First-principles data

Formula & Symmetry & Case & Method & Remark & C$_{Q}$(²⁵Mg) [MHz] & Voronoi spin population of the atom [electrons] \\
\hline
rock-salt MgO & - & N$_{\mathrm{O}}$–N$_{\mathrm{O}}$, charge +1, spin 1/2, about D2h symmetry, nucleus: Mg with 5 O at 2.07 to 2.12 Å and 1 N at 2.25 Å, 2.25 Å from the atom with the most spin, mean of 4 alike & DD-PBE0 on HSE06 geometries & this charge is never the stable one & 3.65 & 0.027 \\
zinc-blende BN & - & Mg$_{\mathrm{B}}$–C$_{\mathrm{N}}$, charge -1, spin 1/2, about C3v symmetry, nucleus: Mg with 3 N at 1.83 Å and 1 C at 1.88 Å, part of the defect, 1.88 Å from the atom with the most spin & PBEsol on HSE06 geometries & - & 11.6 & 0.085 \\
4H-SiC & P63mc & Mg on Si's site next to Mg on Si's site, 4H polytype, charge 0, spin 2, on the hexagonal site of Si and the quasi-cubic site of Si, about C1 symmetry, nucleus: Mg with 4 C at 2.05 to 2.15 Å, part of the defect, 2.09 Å from the atom with the most spin & DD-PBE0 on HSE06 geometries & a state with opposed spins is lower; the ground state is unsure & -12.7 & 0.077 \\
monoclinic HfO$_{2}$ & P2$_{1}$/c, No. 14 & N$_{\mathrm{O}}$–Mg$_{\mathrm{Hf}}$, charge 0, spin 1/2, on the O site with 3 Hf at a mean 2.08 Å, about C1 symmetry, nucleus: Mg with 6 O at 2.01 to 2.29 Å and 1 N at 2.37 Å, part of the defect, 2.37 Å from the atom with the most spin & PBEsol on HSE06 geometries & - & 5.15 & 0.015 \\